Relaxed structures from a DFT study of interstitial O near the interface of Al2O3 on Si(001)

They can include metastable forms and reference structures, such as a clean host or a free molecule. Learned potentials proposed many of the starting structures, and made any amorphous part.

A periodic cell (Al54H4O94Si104, charge +2), relaxed in r2SCAN:
256
Lattice="10.8885 0 0 0 10.8885 0 0.0498 0.3116 31.9149" pbc="T T T"
O 1.54 4.287 0.022
O 4.09 7.1 0.119
Si 8.176 2.348 0.283
Si 0.352 5.361 0.502
Si 5.138 5.896 0.521
Si 5.989 10.367 0.474
Si 7.756 8.742 0.625
Si 10.687 0.427 0.658
Si 2.61 3.189 0.669
Si 3.089 8.266 0.689
O 8.574 3.81 0.843
Si 6.836 1.274 1.826
Si 1.445 7.007 1.81
Si 6.835 6.963 1.839
Si 1.434 1.563 1.914
Si 9.674 4.379 1.947
Si 9.508 9.685 1.871
Si 4.132 4.336 1.983
Si 4.319 9.676 2.013
Si 5.556 2.845 3.135
Si 2.855 0.184 3.212
Si 0.066 8.337 3.168
Si 8.222 0.131 3.325
Si 0.025 2.867 3.29
Si 2.741 5.668 3.302
Si 8.257 5.688 3.252
Si 5.562 8.262 3.363
Si 6.891 4.235 4.535
Si 1.442 9.704 4.537
Si 9.571 1.52 4.649
Si 4.176 1.566 4.579
Si 1.385 4.271 4.621
Si 9.599 7.036 4.617
Si 4.125 6.97 4.671
Si 6.888 9.659 4.692
Si 0.088 0.148 5.947
Si 2.787 2.899 5.95
Si 5.517 5.569 5.944
Si 5.499 0.177 5.978
Si 8.218 2.903 5.975
Si 0.046 5.634 5.982
Si 8.259 8.334 6.04
Si 2.768 8.359 5.974
Si 1.419 1.53 7.307
Si 6.857 1.543 7.336
Si 4.139 4.253 7.312
Si 9.571 4.269 7.332
Si 6.857 6.947 7.325
Si 1.415 6.996 7.334
Si 4.124 9.709 7.333
Si 9.618 9.72 7.342
Si 2.761 0.165 8.701
Si 8.243 0.18 8.697
Si 0.048 2.883 8.685
Si 5.488 2.902 8.691
Si 2.794 5.616 8.681
Si 8.218 5.609 8.712
Si 0.068 8.349 8.709
Si 5.496 8.325 8.685
Si 4.122 1.537 10.021
Si 1.411 4.258 10.018
Si 9.569 7.009 10.038
Si 6.873 9.694 10.028
Si 9.574 1.54 10.079
Si 6.849 4.253 10.055
Si 4.141 6.968 10.059
Si 1.398 9.706 10.081
Si 5.523 0.197 11.365
Si 2.752 2.871 11.391
Si 8.178 2.883 11.447
Si 0.048 5.633 11.369
Si 5.536 5.627 11.448
Si 2.77 8.318 11.424
Si 8.218 8.342 11.442
Si 0.029 0.162 11.475
Si 4.167 4.192 12.696
Si 9.538 4.317 12.701
Si 4.182 9.716 12.671
Si 1.401 1.542 12.797
Si 6.822 1.509 12.829
Si 1.38 6.958 12.768
Si 6.902 6.984 12.843
Si 9.518 9.712 12.846
Si 2.817 5.538 14.019
Si 10.833 2.955 14.066
Si 5.53 8.444 14.116
Si 2.854 11.017 14.074
Si 5.447 2.878 14.199
Si 8.268 5.584 14.238
Si 10.881 8.296 14.17
Si 8.137 0.164 14.283
Si 4.161 6.977 15.25
Si 1.446 4.19 15.355
Si 1.434 9.696 15.363
Si 9.486 1.664 15.515
Si 4.091 1.488 15.578
Si 6.839 4.204 15.551
Si 9.597 6.959 15.661
Si 6.757 9.709 15.721
Si 0.434 0.601 16.437
Si 2.137 2.287 16.607
Si 2.684 8.157 16.627
Si 5.684 5.914 16.667
Si 0.522 5.818 16.751
Si 7.98 8.113 17.034
Si 5.577 0.449 17.146
Si 7.959 2.721 17.084
O 1.575 7.033 17.111
O 6.855 6.924 17.258
O 6.952 1.394 17.525
H 0.084 0.297 17.848
H 4.898 5.37 17.788
O 3.621 8.719 17.793
O 0.436 5.042 18.17
O 2.181 2.363 18.255
O 8.546 8.767 18.375
O 8.343 3.341 18.491
O 5.171 0.381 18.765
O 1.506 10.04 19.244
Al 1.61 0.862 19.315
Al 0.986 3.647 19.292
Al 7.018 0.86 19.466
Al 3.766 8.244 19.458
O 8.778 0.593 19.614
O 5.464 7.601 19.586
O 0.323 2.043 19.695
O 2.43 4.672 19.653
O 5.354 4.722 19.806
Al 1.147 6.069 19.769
O 7.926 5.582 19.872
Al 8.661 9.6 19.948
O 2.259 7.48 19.972
Al 6.262 6.127 20.064
O 10.699 7.244 20.075
Al 7.695 3.754 20.188
O 6.598 2.308 20.312
Al 0.876 8.8 20.346
O 6.92 10.117 20.299
O 0.12 4.748 20.51
Al 4.402 11.083 20.472
O 2.86 1.042 20.557
Al 3.873 4.431 20.595
Al 9.831 1.552 20.664
Al 9.175 6.556 20.723
O 4.291 9.376 20.71
O 10.196 9.649 20.796
Al 6.04 8.681 20.982
O 8.127 8.071 21.081
O 9.102 3.091 21.202
O 4.123 3.026 21.632
O 6.127 6.628 21.792
O 5.28 0.712 21.912
Al 2.709 2.003 22.048
O 6.946 4.047 22.05
O 3.434 5.528 22.007
O 10.614 0.907 22.083
Al 5.854 2.493 22.072
O 1.399 9.218 22.111
O 1.482 3.286 22.197
Al 10.524 4.368 22.165
O 9.108 5.636 22.265
Al 10.643 10.004 22.522
O 6.241 9.123 22.739
Al 4.687 6.466 22.774
O 7.394 1.658 22.91
Al 8.217 8.41 22.885
Al 6.702 10.92 22.916
Al 8.353 3.106 22.994
Al 2.194 4.7 22.972
O 0.74 5.644 23.038
Al 7.255 5.549 23.112
O 10.013 8.296 23.179
O 8.378 10.188 23.243
O 4 7.947 23.293
O 2.103 1.04 23.37
Al 2.452 8.767 23.412
O 10.101 3.13 23.502
Al 0.328 1.689 23.648
O 5.3 2.708 23.948
O 5.503 5.536 23.989
Al 10.918 6.995 23.962
O 7.668 7.124 23.969
O 7.963 4.321 24.325
Al 5.005 9.182 24.271
O 10.743 10.795 24.272
O 2.971 4.069 24.393
O 5.791 10.816 24.511
O 1.482 7.859 24.595
O 3.252 9.854 24.604
Al 4.738 4.174 24.689
Al 9.128 10.422 24.845
Al 2.194 0.442 25.1
Al 5.089 1.402 25.072
O 1.014 2 25.407
O 10.261 6.154 25.359
Al 8.883 5.052 25.597
O 5.714 8.275 25.648
O 3.467 1.587 25.711
Al 7.4 7.647 25.661
O 8.571 8.995 25.717
Al 2.3 3.15 25.864
O 8.576 0.556 26.18
Al 1.967 8.379 26.253
O 1.484 10.173 26.427
O 5.874 1.985 26.548
O 4.464 4.314 26.46
O 1.853 4.906 26.526
O 7.734 6.072 26.47
O 9.915 4.221 26.797
O 3.463 7.42 26.765
Al 0.285 5.703 26.916
Al 7.363 1.34 27.132
Al 3.39 5.681 27.062
O 0.776 7.477 27.224
Al 5.191 8.097 27.419
Al 8.241 9.727 27.376
Al 4.7 2.824 27.637
O 2.715 2.88 27.75
O 7.252 8.269 27.697
Al 0.426 10.837 27.708
O 7.988 2.676 28.024
Al 9.706 2.959 27.955
O 9.959 9.695 27.971
Al 7.611 6.564 28.2
O 7.067 10.885 28.217
O 10.628 1.491 28.32
O 5.654 6.527 28.273
O 4.678 9.417 28.365
Al 10.631 8.099 28.532
O 9.412 6.866 28.606
O 0.508 5.181 28.692
O 4.426 1.333 28.768
O 3.311 5.267 28.85
O 5.579 3.762 28.886
Al 1.911 4.172 28.904
O 1.796 10.915 28.923
Al 2.7 1.519 28.951
Al 5.458 10.741 29.101
O 7.94 5.17 29.329
Al 7.261 3.564 29.395
Al 5.002 5.367 29.405
Al 9.801 5.363 29.643
O 9.882 3.465 29.674
O 1.646 2.663 29.922
O 0.577 8.539 29.931
Al 10.847 2.03 30.141
Al 1.416 9.918 30.363
O 5.669 10.84 30.837
O 7.39 2.684 30.856
O 0.399 0.402 31.026
O 5.52 5.499 31.036
O 10.338 5.982 31.179
H 8.233 8.668 31.162
H 3.488 2.877 31.517
O 2.655 9.624 31.488
O 9.746 1.937 31.867

A periodic cell (Al54H4O94Si104, charge +1, net moment 1 μB), relaxed in r2SCAN:
256
Lattice="10.8885 0 0 0 10.8885 0 0.0498 0.3116 31.9149" pbc="T T T"
O 1.524 4.289 0.017
O 4.08 7.107 0.114
Si 8.173 2.358 0.286
Si 0.34 5.37 0.511
Si 5.128 5.908 0.527
Si 5.982 10.383 0.483
Si 7.744 8.755 0.632
Si 10.683 0.432 0.664
Si 2.595 3.198 0.675
Si 3.082 8.274 0.701
O 8.568 3.829 0.816
Si 6.836 1.287 1.827
Si 1.439 7.015 1.8
Si 6.826 6.971 1.842
Si 1.425 1.57 1.922
Si 9.665 4.384 1.94
Si 9.5 9.692 1.876
Si 4.122 4.344 1.984
Si 4.313 9.681 2.008
Si 5.547 2.853 3.136
Si 2.849 0.188 3.213
Si 8.247 5.691 3.248
Si 0.06 8.339 3.169
Si 8.216 0.141 3.33
Si 10.887 2.871 3.29
Si 2.725 5.675 3.302
Si 5.553 8.273 3.365
Si 6.886 4.238 4.535
Si 1.436 9.705 4.54
Si 4.169 1.568 4.581
Si 1.375 4.271 4.62
Si 9.592 7.036 4.617
Si 9.569 1.516 4.662
Si 4.118 6.971 4.669
Si 6.885 9.662 4.696
Si 2.775 2.902 5.949
Si 5.508 5.572 5.943
Si 0.08 0.148 5.954
Si 5.493 0.181 5.979
Si 8.208 2.906 5.976
Si 0.037 5.635 5.982
Si 8.254 8.338 6.041
Si 2.76 8.358 5.974
Si 1.421 1.524 7.314
Si 6.856 1.54 7.342
Si 4.138 4.248 7.313
Si 9.569 4.264 7.335
Si 6.857 6.943 7.327
Si 1.414 6.989 7.337
Si 4.122 9.705 7.334
Si 9.62 9.711 7.352
Si 2.76 0.161 8.703
Si 8.241 0.176 8.698
Si 0.045 2.88 8.684
Si 5.482 2.9 8.692
Si 2.79 5.612 8.681
Si 8.214 5.607 8.713
Si 0.065 8.344 8.713
Si 5.492 8.323 8.684
Si 4.126 1.528 10.027
Si 1.412 4.249 10.022
Si 9.572 6.998 10.044
Si 6.875 9.685 10.031
Si 9.578 1.531 10.085
Si 6.851 4.244 10.059
Si 4.144 6.959 10.063
Si 1.403 9.695 10.087
Si 5.525 0.19 11.365
Si 2.75 2.863 11.388
Si 8.18 2.875 11.446
Si 0.048 5.625 11.37
Si 5.537 5.622 11.446
Si 2.769 8.309 11.425
Si 8.217 8.334 11.441
Si 0.031 0.153 11.476
Si 4.166 4.185 12.695
Si 9.542 4.305 12.707
Si 4.187 9.702 12.672
Si 1.405 1.532 12.802
Si 6.83 1.496 12.832
Si 1.383 6.946 12.775
Si 6.906 6.975 12.848
Si 9.522 9.697 12.849
Si 2.818 5.527 14.017
Si 10.839 2.947 14.066
Si 5.531 8.433 14.111
Si 2.855 11.003 14.068
Si 5.448 2.869 14.184
Si 8.271 5.577 14.238
Si 10.878 8.283 14.171
Si 8.145 0.155 14.283
Si 4.156 6.974 15.254
Si 1.445 4.187 15.365
Si 1.435 9.682 15.364
Si 9.491 1.66 15.521
Si 6.831 4.198 15.543
Si 4.096 1.477 15.568
Si 9.598 6.947 15.678
Si 6.763 9.692 15.721
Si 0.445 0.598 16.427
Si 2.149 2.278 16.59
Si 2.676 8.144 16.623
Si 5.682 5.906 16.658
Si 0.519 5.805 16.763
Si 7.975 8.102 17.037
Si 5.581 0.434 17.12
Si 7.95 2.722 17.066
O 1.573 7.02 17.136
O 6.85 6.91 17.274
O 6.954 1.385 17.518
H 0.113 0.297 17.845
H 4.888 5.364 17.776
O 3.606 8.717 17.794
O 2.191 2.348 18.245
O 0.431 5.034 18.196
O 8.528 8.752 18.393
O 8.301 3.347 18.484
O 5.176 0.369 18.745
Al 1.609 0.843 19.302
Al 1.037 3.623 19.266
O 1.5 10.02 19.259
Al 7.016 0.869 19.437
Al 3.749 8.249 19.456
O 8.776 0.599 19.607
O 2.481 4.659 19.607
O 5.45 7.606 19.583
O 0.33 2.038 19.679
O 5.4 4.698 19.814
Al 1.159 6.043 19.769
O 7.921 5.603 19.863
Al 8.649 9.62 19.945
Al 6.258 6.142 20.044
O 2.255 7.465 19.984
O 10.695 7.206 20.092
Al 7.644 3.767 20.168
O 6.581 2.294 20.316
O 6.906 10.139 20.308
Al 0.866 8.777 20.351
Al 4.423 11.074 20.444
O 2.879 1.032 20.528
Al 9.826 1.582 20.64
Al 3.897 4.419 20.578
O 0.235 4.683 20.559
Al 9.133 6.609 20.715
O 4.286 9.375 20.71
O 10.183 9.628 20.798
Al 6.034 8.685 20.983
O 8.093 8.094 21.089
O 9.076 3.115 21.174
O 4.13 3.021 21.623
O 6.104 6.624 21.783
O 5.244 0.712 21.923
O 3.409 5.495 21.999
O 10.616 0.917 22.051
Al 2.785 1.926 22.06
Al 5.848 2.486 22.071
O 6.93 4.048 22.052
O 1.391 9.201 22.107
Al 10.452 4.411 22.155
O 9.086 5.668 22.242
O 1.5 3.143 22.335
Al 10.65 10.017 22.516
O 6.231 9.123 22.744
Al 4.656 6.456 22.758
O 7.373 1.657 22.908
Al 8.207 8.426 22.899
Al 6.681 10.917 22.923
Al 8.329 3.106 22.985
Al 2.173 4.648 22.972
O 0.722 5.609 23.047
Al 7.228 5.559 23.11
O 10.002 8.292 23.173
O 2.162 0.924 23.343
O 3.986 7.948 23.273
O 8.366 10.201 23.253
Al 2.435 8.761 23.416
Al 0.41 1.781 23.536
O 10.072 3.153 23.462
O 5.284 2.706 23.955
O 5.488 5.544 23.98
Al 10.907 6.985 23.953
O 7.658 7.128 23.969
O 10.769 10.796 24.246
O 7.949 4.33 24.317
Al 4.987 9.166 24.283
O 2.983 4.094 24.407
O 5.751 10.811 24.508
O 1.468 7.838 24.585
Al 4.742 4.181 24.697
O 3.219 9.783 24.687
Al 9.155 10.441 24.839
Al 2.147 0.431 25.091
Al 5.06 1.399 25.079
O 1.025 2.039 25.317
O 10.247 6.157 25.355
Al 8.874 5.05 25.596
O 5.713 8.268 25.649
O 3.439 1.571 25.711
Al 7.405 7.655 25.665
O 8.574 9.01 25.707
Al 2.3 3.155 25.855
O 8.574 0.568 26.173
Al 1.981 8.404 26.225
O 1.444 10.19 26.435
O 5.86 1.986 26.547
O 4.469 4.322 26.468
O 1.847 4.91 26.524
O 7.726 6.072 26.468
O 9.911 4.22 26.79
O 3.464 7.422 26.764
Al 0.281 5.715 26.91
Al 7.357 1.348 27.125
Al 3.381 5.685 27.061
O 0.782 7.491 27.205
Al 5.186 8.098 27.419
Al 8.236 9.736 27.367
Al 4.698 2.833 27.646
O 2.708 2.885 27.744
O 7.255 8.272 27.683
Al 0.412 10.833 27.737
O 7.979 2.686 28.019
Al 9.699 2.965 27.956
O 9.943 9.696 27.978
Al 7.609 6.567 28.198
O 7.062 10.892 28.208
O 10.621 1.497 28.321
O 5.656 6.537 28.281
O 4.683 9.426 28.359
Al 10.634 8.101 28.518
O 9.415 6.866 28.589
O 0.505 5.191 28.685
O 4.421 1.342 28.77
O 3.308 5.271 28.848
O 5.578 3.771 28.891
Al 1.905 4.179 28.907
O 1.795 10.921 28.929
Al 2.694 1.526 28.952
Al 5.457 10.748 29.107
O 7.94 5.178 29.329
Al 7.261 3.571 29.4
Al 4.998 5.376 29.412
Al 9.802 5.372 29.646
O 9.878 3.475 29.67
O 1.637 2.669 29.917
O 0.581 8.551 29.91
Al 10.838 2.039 30.154
Al 1.415 9.923 30.373
O 5.671 10.85 30.837
O 7.393 2.681 30.851
O 0.393 0.406 31.027
O 5.516 5.507 31.041
O 10.342 5.999 31.172
H 8.221 8.683 31.167
H 3.47 2.881 31.522
O 2.654 9.629 31.489
O 9.748 1.948 31.862

A periodic cell (Al54H4O94Si104, charge -1, net moment 1 μB), relaxed in r2SCAN:
256
Lattice="10.8885 0 0 0 10.8885 0 0.0498 0.3116 31.9149" pbc="T T T"
O 1.515 4.287 0.018
O 4.078 7.105 0.115
Si 8.17 2.358 0.299
Si 0.336 5.375 0.526
Si 5.127 5.908 0.542
Si 5.98 10.389 0.5
Si 10.683 0.433 0.683
Si 2.586 3.203 0.697
Si 3.084 8.272 0.717
Si 7.74 8.759 0.653
O 8.58 3.833 0.803
Si 6.835 1.292 1.844
Si 1.438 7.018 1.817
Si 1.418 1.574 1.944
Si 6.821 6.973 1.862
Si 9.499 9.696 1.897
Si 4.119 4.348 2
Si 9.66 4.386 1.953
Si 4.31 9.684 2.022
Si 2.845 0.189 3.232
Si 5.543 2.856 3.155
Si 0.059 8.341 3.189
Si 10.876 2.877 3.308
Si 2.722 5.677 3.321
Si 8.244 5.692 3.263
Si 8.216 0.147 3.35
Si 5.548 8.277 3.384
Si 4.168 1.568 4.604
Si 6.884 4.24 4.558
Si 1.371 4.272 4.641
Si 9.591 7.035 4.638
Si 1.435 9.707 4.564
Si 9.566 1.52 4.69
Si 4.115 6.973 4.693
Si 6.883 9.665 4.718
Si 0.08 0.153 5.971
Si 5.492 0.184 5.995
Si 2.774 2.904 5.962
Si 8.204 2.91 5.995
Si 0.035 5.639 5.997
Si 5.506 5.577 5.959
Si 2.759 8.36 5.991
Si 8.254 8.341 6.054
Si 1.424 1.526 7.337
Si 4.138 4.248 7.331
Si 6.859 6.944 7.347
Si 6.855 1.541 7.366
Si 9.57 4.266 7.356
Si 1.413 6.99 7.36
Si 4.122 9.706 7.355
Si 9.621 9.712 7.371
Si 2.761 0.164 8.71
Si 8.243 0.178 8.705
Si 0.047 2.882 8.69
Si 5.479 2.902 8.699
Si 2.79 5.613 8.687
Si 8.216 5.611 8.72
Si 0.065 8.347 8.719
Si 5.493 8.324 8.689
Si 4.127 1.528 10.043
Si 1.415 4.249 10.036
Si 6.879 9.683 10.042
Si 9.583 1.532 10.098
Si 6.853 4.246 10.068
Si 4.147 6.958 10.073
Si 9.575 7.003 10.058
Si 1.405 9.697 10.099
Si 5.532 0.191 11.357
Si 2.749 2.861 11.384
Si 8.181 2.876 11.436
Si 0.053 5.632 11.364
Si 5.545 5.627 11.437
Si 2.768 8.308 11.415
Si 8.217 8.335 11.437
Si 0.039 0.16 11.473
Si 4.169 4.189 12.688
Si 9.544 4.31 12.702
Si 4.194 9.698 12.666
Si 1.411 1.535 12.813
Si 6.837 1.495 12.833
Si 1.387 6.948 12.779
Si 9.528 9.697 12.85
Si 6.912 6.976 12.854
Si 10.844 2.956 14.041
Si 2.825 5.53 13.992
Si 2.863 11 14.044
Si 5.533 8.429 14.089
Si 5.454 2.869 14.156
Si 8.278 5.583 14.22
Si 10.883 8.286 14.155
Si 8.153 0.162 14.269
Si 4.154 6.979 15.249
Si 1.447 4.2 15.349
Si 1.448 9.678 15.356
Si 4.103 1.479 15.548
Si 9.502 1.673 15.514
Si 6.833 4.2 15.528
Si 9.602 6.952 15.678
Si 6.77 9.687 15.706
Si 0.471 0.614 16.389
Si 2.159 2.291 16.545
Si 5.691 5.91 16.63
Si 2.675 8.139 16.604
Si 0.523 5.812 16.74
Si 7.955 2.731 17.031
Si 7.971 8.102 17.018
Si 5.592 0.431 17.074
O 1.58 7.018 17.172
O 6.848 6.908 17.3
O 6.963 1.385 17.508
H 4.893 5.37 17.749
H 0.165 0.33 17.825
O 3.593 8.724 17.791
O 2.183 2.36 18.218
O 0.427 5.04 18.191
O 8.511 8.749 18.398
O 8.284 3.34 18.473
O 5.194 0.368 18.723
Al 1.604 0.846 19.248
Al 1.06 3.62 19.221
O 1.496 10.02 19.279
Al 7.016 0.882 19.389
Al 3.726 8.265 19.444
O 8.778 0.604 19.597
O 2.501 4.666 19.577
O 5.427 7.611 19.598
O 0.343 2.046 19.683
Al 1.158 6.044 19.721
O 5.431 4.684 19.818
O 7.921 5.608 19.851
Al 8.643 9.633 19.927
Al 6.26 6.152 20.014
O 2.248 7.466 19.998
Al 7.62 3.77 20.13
O 10.688 7.203 20.082
O 6.578 2.283 20.313
Al 0.856 8.771 20.344
O 6.905 10.163 20.322
Al 4.433 0.2 20.4
O 2.887 1.042 20.484
Al 9.827 1.595 20.619
Al 3.907 4.417 20.552
O 0.277 4.675 20.558
Al 9.119 6.629 20.689
O 4.279 9.394 20.697
O 10.169 9.621 20.802
Al 6.021 8.709 20.963
O 8.075 8.101 21.082
O 9.066 3.129 21.155
O 4.131 3.025 21.611
O 6.11 6.598 21.776
O 5.218 0.718 21.919
Al 2.809 1.895 22.035
O 3.407 5.485 21.985
O 10.592 0.922 22.05
Al 5.846 2.484 22.054
O 6.924 4.041 22.052
Al 10.425 4.431 22.121
O 1.378 9.193 22.108
O 9.078 5.687 22.223
O 1.515 3.103 22.352
Al 10.647 10.02 22.509
Al 4.653 6.45 22.738
O 6.214 9.119 22.735
O 7.364 1.654 22.904
Al 2.166 4.634 22.947
Al 8.198 8.425 22.886
Al 6.666 10.916 22.905
Al 8.322 3.105 22.963
O 0.715 5.596 23.041
Al 7.217 5.561 23.089
O 9.99 8.287 23.172
O 2.171 0.894 23.32
O 3.979 7.942 23.263
O 8.348 10.197 23.259
O 10.067 3.173 23.434
Al 2.423 8.747 23.408
Al 0.432 1.822 23.484
Al 10.897 6.975 23.938
O 5.273 2.706 23.955
O 5.478 5.549 23.977
O 7.648 7.129 23.961
O 10.778 10.771 24.244
O 7.946 4.333 24.305
Al 4.977 9.158 24.273
O 2.975 4.104 24.399
O 5.725 10.808 24.494
O 1.459 7.821 24.576
Al 4.733 4.184 24.686
O 3.194 9.752 24.706
Al 9.158 10.434 24.833
Al 2.11 0.423 25.071
Al 5.039 1.396 25.072
O 1.017 2.05 25.279
O 10.24 6.152 25.348
Al 8.868 5.046 25.587
O 5.709 8.268 25.645
O 3.415 1.56 25.698
Al 7.4 7.652 25.655
O 8.57 9.005 25.708
Al 2.295 3.154 25.84
O 8.562 0.563 26.165
Al 1.983 8.412 26.206
O 1.427 10.195 26.44
O 5.845 1.976 26.544
O 4.464 4.319 26.462
O 1.842 4.909 26.515
O 7.722 6.071 26.463
O 9.904 4.214 26.784
O 3.461 7.42 26.762
Al 0.278 5.715 26.901
Al 7.348 1.347 27.121
Al 3.375 5.682 27.057
O 0.78 7.493 27.191
Al 5.183 8.097 27.417
Al 8.228 9.736 27.363
Al 4.692 2.835 27.648
O 2.704 2.884 27.74
O 7.248 8.27 27.681
Al 0.407 10.827 27.754
O 7.971 2.685 28.016
Al 9.693 2.963 27.96
O 9.931 9.694 27.975
Al 7.607 6.565 28.194
O 7.056 10.891 28.206
O 10.61 1.492 28.325
O 5.651 6.534 28.278
O 4.685 9.429 28.355
Al 10.632 8.1 28.505
O 9.415 6.864 28.581
O 0.502 5.192 28.676
O 4.416 1.344 28.773
O 3.304 5.268 28.844
O 5.576 3.774 28.889
Al 1.898 4.179 28.914
O 1.795 10.922 28.935
Al 2.688 1.529 28.956
Al 5.454 10.748 29.12
O 7.938 5.179 29.323
Al 7.258 3.572 29.406
Al 4.994 5.38 29.421
O 9.876 3.479 29.666
Al 9.803 5.375 29.652
O 1.625 2.67 29.91
O 0.584 8.563 29.887
Al 10.826 2.04 30.175
Al 1.414 9.925 30.386
O 5.673 10.852 30.843
O 7.398 2.682 30.852
O 0.397 0.406 31.036
O 5.513 5.513 31.043
O 10.353 6.005 31.168
H 8.213 8.692 31.184
H 3.45 2.885 31.532
O 2.661 9.614 31.483
O 9.745 1.943 31.853
